Simulation summary

Calculations on rupture of the Si–O bond of Si(OSiH3)2(OH)-OSiH3 (a molecular model of SiO2) on attack by acetic acid in water (3 added explicit waters, c(etchant) = 1 mol/L, along the associative path) with PBE0-D3(BJ)/SMD//B3LYP-D4 (remark: this method missed its lab check) yield a ΔG‡ at 25 °C (maximum rise in G from the reactants or any prior minimum) of 81.4 kJ/mol and a log10 of the per-bond transition state theory rate in s⁻¹ at 25 °C in 1 M etchant of -1.5.

With r2SCAN-D4/SMD//B3LYP-D4, we obtain for the aqueous cleavage of the Si-O bond of Si(OH)3-OHf(OH)3 (a cluster model of a silicate of Hf) by F⁻ (3 further explicit waters, etchant at 1 mol/L, an alternative to the lowest path found, associative path) (remark: this method missed its lab check; the metal has fewer neighbors than in many solids, so may react far more easily than its film; the metal may hold too few waters; forms with a further bridge, which can be much lower, were left out) a ΔG‡ at 25 °C (maximum rise in G from the reactants or any prior minimum) of 55.2 kJ/mol.

Calculations on rupture of the W–O bond of WO2(OH)-OWO2OH (a molecular model of WO3) on attack by acetic acid in water (explicit solvation by 3 extra H2O, etchant conc. 1 M, alternate mechanism to the lowest found, via initial addition of the new ligand to the metal) with PBE0-D3(BJ)/SMD//B3LYP-D4 (remark: this method missed its lab check; the metal has fewer neighbors than in many solids, so may react far more easily than its film; the metal may hold too few waters; ωB97M-V's barriers on metals are below measured ones; forms with a further bridge, which can be much lower, were left out) yield a ΔG‡ at 25 °C (maximum rise in G from the reactants or any prior minimum) of 47.1 kJ/mol.

Calculations on the aqueous cleavage of the Si-N bond of Si(NH2)3-N(SiH3)2 (a cluster model of silicon nitride) by HF with acetic acid (3 further explicit waters, etchant at 1 mol/L, its parts already together, associative path) with r2SCAN-D4/SMD//B3LYP-D4 (remark: this method missed its lab check; probably overstates the barrier, as another protonated group would leave first; another path, with a much lower barrier, may be taken instead; ωB97M-V's Si-N barriers are far below those from measured etch rates) yield an effective activation Gibbs energy at 25 °C (maximum rise above the lowest preceding minimum, reactants and off-path minima included) of 83.1 kJ/mol and a log10 of the Eyring rate constant per bond (s⁻¹) at 25 °C and 1 M preassociated etchant of -1.8.

With PBE0-D3(BJ)/SMD//B3LYP-D4, we obtain for the aqueous cleavage of the Si-Si bond of Si(OH)2-Si on an edge of a ten-atom cage cut from silicon and capped with H, as on a (100) face (a cluster model of silicon) by water (3 further explicit waters, in pure water, an alternative to the lowest path found, direct path with no adduct) (remark: this method missed its lab check) a ΔG‡ at 25 °C (maximum rise in G from the reactants or any prior minimum) of 76.6 kJ/mol.

Calculations on the aqueous cleavage of the Si-B bond of Si(OH)3-BH3⁻ (a cluster model of boron-doped silicon) by HF (explicit solvation by 3 extra waters, 1 molar etchant, direct channel, not via an adduct) with ωB97M-V/C-PCM//B3LYP-D4 (remark: this method missed its lab check) yield a ΔG‡ at 25 °C (maximum rise in G from the reactants or any prior minimum) of 72.6 kJ/mol and a log10 of the per-bond transition state theory rate in s⁻¹ at 25 °C in 1 M etchant of 0.1.

Calculations on the cleavage of the Ti–O bond by aqueous F⁻ in the Ti(OH)3-OTi(OH)3 cluster model of TiO2 (explicit solvation by 3 extra H2O, etchant conc. 1 M, alternate mechanism to the lowest found, via initial addition of the new ligand to the metal) with ωB97M-V/SMD//B3LYP-D4 (remark: this method missed its lab check; the metal has fewer neighbors than in many solids, so may react far more easily than its film; the metal may hold too few waters; ωB97M-V's barriers on metals are below measured ones; forms with a further bridge, which can be much lower, were left out) yield a ΔG‡ at 25 °C (maximum rise in G from the reactants or any prior minimum) of 46.6 kJ/mol.

Calculations on aqueous-phase scission of the silicon–oxygen bond in Si(OSiH3)F2-OSiH3 (a molecular model for SiO2) by the H2F3⁻ ion (1 M etchant, 3 more waters treated explicitly, associative channel, distinct from the lowest-lying path found) with PBE0-D3(BJ)/SMD//B3LYP-D4 (remark: this method missed its lab check) yield a ΔG‡ at 25 °C (maximum rise in G from the reactants or any prior minimum) of 43.7 kJ/mol.

With ωB97M-V/SMD//B3LYP-D4, we obtain for the aqueous cleavage of the B-N bond of B(OH)2-NHBH2 (a cluster model of boron nitride) by HF with H3O⁺ (3 further explicit waters, etchant at 1 mol/L, its parts already together, associative path) (remark: this method missed its lab check) a ΔG‡ at 25 °C (maximum rise in G from the reactants or any prior minimum) of 59.5 kJ/mol and a log10 of the Eyring rate constant per bond (s⁻¹) at 25 °C and 1 M preassociated etchant of 2.4.

With PBE0-D3(BJ)/SMD//B3LYP-D4, we obtain for the aqueous reaction Si(NHSiH3)(NH2)2-NH2 + F⁻ (Si–N cleavage, SiN_x cluster model) (3 added explicit waters, c(etchant) = 1 mol/L, along the associative path) (remark: this method missed its lab check; ωB97M-V's Si-N barriers are far below those from measured etch rates) a ΔG‡ at 25 °C (maximum rise in G from the reactants or any prior minimum) of 70.5 kJ/mol and a log10 of the per-bond transition state theory rate in s⁻¹ at 25 °C in 1 M etchant of 0.4.

Calculations on HF attack on a SiH2(OH)-Ge(SiH3)3 cluster representing SiGe with Si–Ge bond rupture in aqueous medium (1 M etchant, 3 more waters treated explicitly, associative channel, distinct from the lowest-lying path found) with r2SCAN-D4/SMD//B3LYP-D4 (remark: this method missed its lab check; the vibrations don't confirm a saddle; ωB97M-V's barriers for Ge and SiGe are far above those from measured etch rates) yield a ΔG‡ at 25 °C (maximum rise in G from the reactants or any prior minimum) of 49.5 kJ/mol.

With DLPNO-CCSD(T)/CBS//B3LYP-D4 plus ωB97M-V/SMD solvation, we obtain for the splitting of the silicon model compound Si(OH)3-SiH3 at the Si-Si bond by HF in water (1 M etchant, 3 more waters treated explicitly, associative channel, distinct from the lowest-lying path found) (remark: this method missed its lab check) a ΔG‡ at 25 °C (maximum rise in G from the reactants or any prior minimum) of 86.6 kJ/mol.

Calculations on aqueous-phase scission of the germanium–silicon bond in Ge(SiH3)2(OH)-SiH3 (a molecular model for SiGe) by the OH⁻ ion (1 M etchant, 3 more waters treated explicitly, associative channel, distinct from the lowest-lying path found) with r2SCAN-D4/SMD//B3LYP-D4 (remark: this method missed its lab check; rough, as a constrained structure stands in for a saddle; ωB97M-V's barriers for Ge and SiGe are far above those from measured etch rates) yield a ΔG‡ at 25 °C (maximum rise in G from the reactants or any prior minimum) of 88.7 kJ/mol.

With r2SCAN-D4/SMD//B3LYP-D4, we obtain for Si–Si bond scission by NH2O⁻ in water for the silicon model cluster Si(OH)3–SiH3 (3 added explicit waters, c(etchant) = 1 mol/L, along the associative path) (remark: this method missed its lab check; B3LYP-D4 and ωB97M-V disagree, so the saddle may be misplaced) a ΔG‡ at 25 °C (maximum rise in G from the reactants or any prior minimum) of 54.7 kJ/mol and a log10 of the per-bond transition state theory rate in s⁻¹ at 25 °C in 1 M etchant of 3.2.

Calculations on the aqueous cleavage of the Sn-O bond of Sn(OH)3-OZn(OH)(H2O)2 (a cluster model of an oxide of In, Ga, Zn or Sn, such as IGZO or ITO) by HF with H3O⁺ (3 further explicit waters, etchant at 1 mol/L, its parts already together, a path on which the metal first binds the new group) with ωB97M-V/SMD//B3LYP-D4 (remark: this method missed its lab check; the metal has fewer neighbors than in many solids, so may react far more easily than its film; the metal may hold too few waters; ωB97M-V's barriers on metals are below measured ones; forms with a further bridge, which can be much lower, were left out) yield a ΔG‡ at 25 °C (maximum rise in G from the reactants or any prior minimum) of 40.1 kJ/mol and a log10 of the Eyring rate constant per bond (s⁻¹) at 25 °C and 1 M preassociated etchant of 5.8.

Calculations on the aqueous Si(OH)3-CH2SiH3 + HF reaction (Si-C cleavage, SiC or SiCO cluster model) (1 M etchant, 2 more waters treated explicitly, associative channel, distinct from the lowest-lying path found) with DLPNO-CCSD(T)/CBS//B3LYP-D4 plus ωB97M-V/SMD solvation (remark: this method missed its lab check) yield a ΔG‡ at 25 °C (maximum rise in G from the reactants or any prior minimum) of 177.6 kJ/mol.

Calculations on aqueous-phase H2O2 oxidation of the Ge-H bond in the Ge(GeH3)2(OH)-H cluster model of Ge (3 extra explicit waters, c(etchant) = 1 mol/L, oxidation in one step) with ωB97M-V/SMD//B3LYP-D4 (remark: this method missed its lab check; B3LYP-D4 and ωB97M-V disagree, so the saddle may be misplaced; probably too high, as this functional overestimates saddles with a long O-O bond; ωB97M-V's barriers for Ge and SiGe are far above those from measured etch rates) yield a ΔG‡ at 25 °C (maximum rise in G from the reactants or any prior minimum) of 153.7 kJ/mol, a log10 of the per-bond transition state theory rate in s⁻¹ at 25 °C in 1 M etchant of -14.1 and a log_10 of the second-order transition-state theory rate constant per bond in M⁻¹ s⁻¹ (25 °C, dilute limit) of -14.1.

With ωB97M-V/C-PCM//B3LYP-D4, we obtain for the combined attack of HF and H3O⁺ in water that cleaves the Hf–N bond of the oxidized hafnium nitride surface model Hf(OH)3-NHHf(OH)3 (3 additional explicit water molecules, 1 M preassociated etchant, incoming ligand binds to the metal first) (remark: this method missed its lab check; rough, as its top isn't a saddle; the metal has fewer neighbors than in many solids, so may react far more easily than its film; the metal may hold too few waters; ωB97M-V's barriers on metals are below measured ones; forms with a further bridge, which can be much lower, were left out) a ΔG‡ at 25 °C (maximum rise in G from the reactants or any prior minimum) of 78.8 kJ/mol and a log10 of the Eyring rate constant per bond (s⁻¹) at 25 °C and 1 M preassociated etchant of -1.0.

With ωB97M-V/SMD//B3LYP-D4, we obtain for the Ga-P bond-breaking step in wet etching of GaP (modeled by the GaCl2(H2O)-PH2 cluster) by liquid water (3 extra explicit H2O, pure water, hydrolysis reaction) (remark: this method missed its lab check; the metal has fewer neighbors than in many solids, so may react far more easily than its film; the metal may hold too few waters; ωB97M-V's barriers on metals are below measured ones) a ΔG‡ at 25 °C (maximum rise in G from the reactants or any prior minimum) of 63.8 kJ/mol and a log10(k_Eyring/s⁻¹) per bond at 25 °C in pure water of 1.6.

Calculations on the aqueous oxidation of the Si-Si bond of SiH2(OH)-SiH2PH2 (a cluster model of phosphorus-doped silicon) by H2O2 (3 further explicit waters, etchant at 1 mol/L, multistep oxidation) with LC-ωPBE-D3(BJ)/SMD//B3LYP-D4 (remark: this method missed its lab check) yield a ΔG‡ at 25 °C (maximum rise in G from the reactants or any prior minimum) of 111.6 kJ/mol and a log10 of the per-bond transition state theory rate in s⁻¹ at 25 °C in 1 M etchant of -6.8.

Calculations on Ga-N bond breaking by acid hydrolysis (H3O⁺, aqueous) in the Ga(OH)2(H2O)-NHGa(OH)2(H2O) cluster model of GaN (1 M etchant, +3 explicit H2O, hydrolytic cleavage) with ωB97M-V/SMD//B3LYP-D4 (remark: this method missed its lab check; the metal has fewer neighbors than in many solids, so may react far more easily than its film; the metal may hold too few waters; ωB97M-V's barriers on metals are below measured ones; forms with a further bridge, which can be much lower, were left out) yield a ΔG‡ at 25 °C (maximum rise in G from the reactants or any prior minimum) of 64.8 kJ/mol and a log10 of the per-bond transition state theory rate in s⁻¹ at 25 °C in 1 M etchant of 1.4.

With LC-ωPBE-D3(BJ)/SMD//B3LYP-D4, we obtain for aqueous silicon–silicon bond oxidation in the Si(SiH3)(OH)F–SiH3 cluster model of Si with peracetic acid as the oxidizer (reactants plus 3 explicit H2O, etchant conc. 1 M, multistep oxidative route) (remark: this method missed its lab check) a ΔG‡ at 25 °C (maximum rise in G from the reactants or any prior minimum) of 77.3 kJ/mol and a log10 of the per-bond transition state theory rate in s⁻¹ at 25 °C in 1 M etchant of -0.8.

Calculations on the wet-etch step in which aqueous OH⁻ breaks the Si-H bond of the silicon model cluster SiH(SiH3)2-H (no further explicit waters, etchant at 1 mol/L, associative path) with LC-ωPBE-D3(BJ)/SMD//B3LYP-D4 (remark: this method missed its lab check; with so few waters the separated reactants lie too high, so the etchant seems too reactive) yield a ΔG‡ at 25 °C (maximum rise in G from the reactants or any prior minimum) of 32.9 kJ/mol and a log10 of the per-bond transition state theory rate in s⁻¹ at 25 °C in 1 M etchant of 7.0.

With LC-ωPBE-D3(BJ)/SMD//B3LYP-D4, we obtain for F⁻-induced Si–Si bond scission in the silicon model cluster Si(OH)2F–SiH3 in water (3 added explicit waters, c(etchant) = 1 mol/L, along the associative path) (remark: this method missed its lab check) a ΔG‡ at 25 °C (maximum rise in G from the reactants or any prior minimum) of 76.4 kJ/mol and a log10 of the per-bond transition state theory rate in s⁻¹ at 25 °C in 1 M etchant of -0.6.